| Compound | System | Functional | Remark | Result |
|---|---|---|---|---|
| InP(110) surface carrying 10.9 adsorbed hydrogen atoms per nm², with no adsorbates beforehand | reaction 1/2 H2(g) → H(surface), surface area of 1.47 nm² per cell | rev-vdW-DF2//r2SCAN+rVV10 | r2SCAN+rVV10 missed its lab check on metals; a rebuilt layer, which a real surface needn't reach | mean reaction energy (from zero up to this coverage) -0.03 eV; mean reaction energy (from 8.2 per nm² up to this coverage) 0.36 eV |
| Si(110), with one H on each top Si atom, after adsorbing 1.6 H per nm² | reaction 1/2 H2(g) → H(surface), 1.25 nm² cell | rev-vdW-DF2//r2SCAN+rVV10 | r2SCAN+rVV10 missed its lab check on metals; a rebuilt layer, which a real surface needn't reach | mean reaction energy (from zero up to this coverage) 0.21 eV |
| rearranged form of bare β-Ga2O3(010), after adsorbing 5.1 HCl per nm² | reaction HCl(g) → HCl(surface, split or whole), 1.37 nm² cell | HSE06//r2SCAN+rVV10 | not checked against measurements; a rebuilt layer, which a real surface needn't reach | mean reaction energy (from zero up to this coverage) -1.87 eV; mean reaction energy (from 2.9 per nm² up to this coverage) -1.34 eV |
| previously adsorbate-free (100) face of MgO loaded with 5.7 HBr per square nanometer | reaction HBr(g) → HBr(surface, split or whole), surface area of 1.41 nm² per cell | HSE06//r2SCAN+rVV10 | not checked against measurements; a rebuilt layer, which a real surface needn't reach | mean reaction energy (from zero up to this coverage) -1.13 eV; mean reaction energy (from 2.8 per nm² up to this coverage) -1.01 eV |
| Cl-covered Pd(110) at a coverage of 18.7 Cl atoms/nm², starting from the clean surface | reaction 1/2 Cl2(g) → Cl(surface), surface area of 0.86 nm² per cell | r2SCAN+rVV10 | this method missed its lab check; a rebuilt layer, which a real surface needn't reach; its electronic state is in doubt; r2SCAN+rVV10's magnetism here may be an artefact | mean reaction energy (from zero up to this coverage) -1.35 eV; mean reaction energy (from 14.0 per nm² up to this coverage) -0.95 eV |
| hydroxylated low-cristobalite SiO2(101) with 4.9 non-geminal silanols per nm², after 4.9 HF per nm² have adsorbed | reaction HF(g) → HF(surface, split or whole), surface area of 1.63 nm² per cell | RPA@PBEsol//r2SCAN+rVV10 | not checked against measurements | mean reaction energy (from zero up to this coverage) -0.73 eV |
| amorphous HfO2 surface with a starting OH density of 6.7 nm⁻², of which 5.0 nm⁻² has been replaced by chlorine | reaction OH(surface) + HCl(g) → Cl(surface) + H2O(g), surface area of 1.20 nm² per cell | RPBE//r2SCAN+rVV10 | not checked against measurements; a rebuilt layer, which a real surface needn't reach; one patch of a glass that a learned potential made | mean reaction energy (from zero up to this coverage) -0.23 eV; mean reaction energy (from 3.3 per nm² up to this coverage) 0.03 eV |
| pristine rutile TiO2(110) after substitution of 2 F for each of 0.9 O/nm² | reaction O(surface) + F2(g) → 2 F(surface) + 1/2 O2(g), surface area of 1.15 nm² per cell | rev-vdW-DF2//r2SCAN+rVV10 | not checked against measurements; a rebuilt layer, which a real surface needn't reach; sensitive to the slab's thickness | mean reaction energy (from zero up to this coverage) -4.81 eV |
| β-Si3N4(0001) with 6.0 NH2 and 6.0 NH per nm², after replacing 4.0 NH2 per nm² by Cl | reaction NH2(surface) + 1/2 Cl2(g) → Cl(surface) + 1/2 N2(g) + H2(g), 1.50 nm² cell | HSE06//r2SCAN+rVV10 | not checked against measurements | mean reaction energy (from zero up to this coverage) -0.27 eV |
| RuAl(110) surface carrying 1.0 adsorbed fluorine atoms per nm², with no adsorbates beforehand | reaction HF(g) → F(surface) + 1/2 H2(g), surface area of 1.00 nm² per cell | rev-vdW-DF2//r2SCAN+rVV10 | r2SCAN+rVV10 missed its lab check; r2SCAN+rVV10's magnetism here may be an artefact | mean reaction energy (from zero up to this coverage) -0.80 eV |
| O-covered Cu(110) at a coverage of 8.4 O atoms/nm², starting from the clean surface | reaction 1/2 O2(g) → O(surface), surface area of 0.72 nm² per cell | r2SCAN+rVV10 | this method missed its lab check; a rebuilt layer, which a real surface needn't reach | mean reaction energy (from zero up to this coverage) -2.08 eV; mean reaction energy (from 5.6 per nm² up to this coverage) -1.86 eV |
| Br-covered Al(110) at a coverage of 2.2 Br atoms/nm², starting from the clean surface | reaction Br(g) → Br(surface), surface area of 0.90 nm² per cell | rev-vdW-DF2//r2SCAN+rVV10 | r2SCAN+rVV10 missed its lab check | mean reaction energy (from zero up to this coverage) -3.25 eV |
| S-covered Ru(0001) at a coverage of 7.9 S atoms/nm², starting from the clean surface | reaction H2S(g) → S(surface) + H2(g), surface area of 0.76 nm² per cell | r2SCAN+rVV10 | this method missed its lab check | mean reaction energy (from zero up to this coverage) -2.36 eV |
| initially bare bixbyite In2O3(111), after replacing 10.1 O per nm² by S | reaction O(surface) + H2S(g) → S(surface) + H2O(g), 1.78 nm² cell | HSE06//r2SCAN+rVV10 | not checked against measurements; a rebuilt layer, which a real surface needn't reach | mean reaction energy (from zero up to this coverage) -0.72 eV; mean reaction energy (from 6.8 per nm² up to this coverage) -0.32 eV |
| 4H-SiC(0001), with one H on each top Si atom, after replacing 1.0 H per nm² by F | reaction H(surface) + 1/2 F2(g) → F(surface) + 1/2 H2(g), surface area of 0.98 nm² per cell | r2SCAN+rVV10 | this method missed its lab check on metals; on the hexagonally stacked one of this polytype's two terraces | mean reaction energy (from zero up to this coverage) -4.22 eV |
| AlN(10-10), with one NH2 on each top Al and one H on each top N, after adsorbing 2.2 HF per nm² | reaction HF(g) → HF(surface, split or whole), surface area of 0.93 nm² per cell | r2SCAN+rVV10 | not checked against measurements | mean reaction energy (from zero up to this coverage) -1.86 eV; mean reaction energy (from 1.1 per nm² up to this coverage) -1.87 eV |